First-principles data

Formula & Symmetry & Functional & Remark & Energy of formation [eV per atom] & experiment \\
\hline
Co₄AgAl₅ & P4/mmm & PBEsol & - & -0.5 & - \\
V₃Ag & Pm3̄m & r2SCAN & - & 0.4 & - \\
Sm3Co9Ga2Si4 & Cmmm & PBE & - & -0.5 & - \\
MgCd₂ZnO₄ & Pmm2 & HSE06+D3(BJ) & doubtful: it includes the strain energy of another functional's geometry & -1.5 & - \\
TiIrCoCu & F4̄3m & PBEsol & - & -0.3 & - \\
In₃GaAl₂As₅P & Cm & r2SCAN & - & -0.5 & - \\
SrAl₂ZrO₆ & R32 & HSE06 & - & -3.1 & - \\
BaSiF₆ (barium hexafluorosilicate) & Fm3̄m & HSE06 & - & -3.7 & BaSiF6 (R-3m): formation enthalpy = -2894 kJ/mol (298 K) \\
CoCuAl & Imma & LDA & doubtful: it includes the strain energy of another functional's geometry & -0.1 & - \\
NaPbTiBiO₆ & F4̄3m & PBEsol & - & -1.7 & - \\
Ni₅GaP & P4/mmm & HSE06 & - & -0.5 & - \\
Y₄GaInN₆ & C2/m & mBEEF & doubtful: it includes the strain energy of another functional's geometry & -1.2 & - \\
PdNi7Si8 & Cm & PBEsol & - & -0.6 & - \\
TiAg₃ & P4/nmm & HSE06 & doubtful: it includes the strain energy of another functional's geometry & 0.0 & - \\
IrTeBr & Pmmn & r²SCAN+D3(BJ) & - & -0.4 & - \\
In₇N₂PAs₄ & Imm2 & r2SCAN & - & -0.2 & - \\